Calculated properties

We ran DFT (r2SCAN) on a dilute Zn solute in C2 Mo5 (space group C2/c) and found that its solution energy of Zn is 1.04 eV, its heat of solution of zinc at its solubility limit is 1.14 eV and its volume change per Zn solute atom is -0.5 Å³.
When a dilute Zn solute in Ge1 Si1 Ti2 (space group P21/m) is calculated with DFT (r2SCAN), the solution energy of Zn is 0.64 eV, the heat of solution of zinc at its solubility limit is 0.64 eV and the volume change per Zn solute atom is 0.0 Å³.
We ran DFT (r2SCAN) on a dilute Zn solute in MgNiSi2 (space group P21/m) and found that its solution energy of Zn is 0.49 eV, its heat of solution of zinc at its solubility limit is 0.63 eV and its volume change per Zn solute atom is 3.0 Å³.
When a dilute Zn solute in HfGe (space group Pnma) is calculated with DFT (r2SCAN), the solution energy of Zn is 0.24 eV, the heat of solution of zinc at its solubility limit is 0.25 eV and the volume change per Zn solute atom is -0.5 Å³.
We ran DFT (r2SCAN) on a dilute Zn solute in CoGaGe2 (space group Cmcm) and found that its solution energy of Zn is -0.72 eV, its heat of solution of zinc at its solubility limit is -0.60 eV and its volume change per Zn solute atom is -4.8 Å³.
When a dilute Zn solute in Co8 Pd1 (space group I4/mmm) is calculated with DFT (r2SCAN), the solution energy of Zn is -0.12 eV, the heat of solution of zinc at its solubility limit is 1.25 eV and the volume change per Zn solute atom is -2.9 Å³.
When a dilute Zn solute in FeCo7 (space group Fm-3m) is calculated with DFT (r2SCAN), the solution energy of Zn is 0.02 eV, the heat of solution of zinc at its solubility limit is 0.14 eV and the volume change per Zn solute atom is 1.1 Å³.